## orthorhombic La3Au4Si4 in Immm, orthorhombic
r2SCAN meta-GGA results
magnetic moment per atom: 0.00 μB/atom

## cubic CoNi3H in Pm-3m, cubic
r2SCAN meta-GGA results
magnetic moment per atom: 0.00 μB/atom

## monoclinic FeAl2Cl8 in C2/m, monoclinic
r2SCAN+rVV10 results
magnetic moment per atom: 0.00 μB/atom

## orthorhombic Ti3B2O in Cmmm, orthorhombic
DFT (PBE) results
magnetic moment per atom: 0.00 μB/atom

## Al(IO3)3 in P63
r2SCAN+rVV10 results
magnetic moment per atom: 0.00 μB/atom

## rhombohedral Cd3AlSbTe3 in R3m, rhombohedral
r2SCAN+D3 results
magnetic moment per atom: 0.00 μB/atom

## tetragonal CaSnTe2 in P4/mmm, tetragonal
DFT (PBE) results
magnetic moment per atom: 0.00 μB/atom

## Ag2LaLuS4 in Pc
r2SCAN meta-GGA results
magnetic moment per atom: 0.00 μB/atom

## tetragonal NiPt5Be in P4/mmm, tetragonal
r2SCAN meta-GGA results
magnetic moment per atom: 0.00 μB/atom

## rhombohedral HoTm3O6 in R-3, rhombohedral
DFT (PBE) results
remark: 4f moments left out
magnetic moment per atom: 0.00 μB/atom

## InCr3V2S8 in Cm
r2SCAN meta-GGA results
remark: the magnetic order is undecided
magnetic moment per atom: 0.50 μB/atom

## orthorhombic Cs3CoFeO5 in Cmcm, orthorhombic
r2SCAN+U results
magnetic moment per atom: 0.00 μB/atom

## triclinic Cu3MgO4 in P-1, triclinic
r2SCAN meta-GGA results
magnetic moment per atom: 0.00 μB/atom

## orthorhombic RbBiZrS4 in Pnma, orthorhombic
r2SCAN+rVV10 results
magnetic moment per atom: 0.00 μB/atom

## trigonal Cs2TlI3 in P-3m1, trigonal
DFT (PBE) results
magnetic moment per atom: 0.00 μB/atom

## monoclinic Rb3Lu2InO6 in C2/m, monoclinic
HSE06 hybrid DFT results
magnetic moment per atom: 0.00 μB/atom

## Rb5NaSe3 in Imm2
r2SCAN+rVV10 results
magnetic moment per atom: 0.00 μB/atom

## tetragonal CeCo4B4 in P4_2/nmc, tetragonal
r2SCAN meta-GGA results
magnetic moment per atom: 0.00 μB/atom

## hexagonal Li4Sc2MgB2 in P-6m2, hexagonal
r2SCAN meta-GGA results
magnetic moment per atom: 0.06 μB/atom

## tetragonal BaMn2N2 in I-4m2, tetragonal
r2SCAN meta-GGA results
magnetic moment per atom: 0.00 μB/atom

## Sr3YCo2O8 in Amm2
r2SCAN meta-GGA results
magnetic moment per atom: 0.35 μB/atom

## LiFeCoGe in F-43m
r2SCAN meta-GGA results
magnetic moment per atom: 1.00 μB/atom

## orthorhombic Pd2GaSb in Pmn2_1, orthorhombic
r2SCAN meta-GGA results
magnetic moment per atom: 0.00 μB/atom

## full-Heusler Fe2NbAl in Fm-3m, cubic
DFT (PBE) results
magnetic moment per atom: 0.00 μB/atom